Computed values

formula; space group; system; functional; remark; result; expt.
BaSrFeBiO6; F-43m; +1% uniaxial strain along [110]; DFT (PBE); not the ground state; largest spin moment on one atom 2.473 μB; -
WMoTe4; Pmmn; +0.75% uniaxial strain along [001]; rVV10; without LO-TO splitting; top optical phonon 265 cm⁻¹; -
CsAlCrO4; Imm2; -; DFT (r2SCAN); -; largest spin moment on one atom 1.760 μB; -
sphalerite-type zinc telluride; -; -; DFT (r2SCAN); -; energy of formation -0.56 eV per atom; formation enthalpy = -30 kcal/mol (298 K)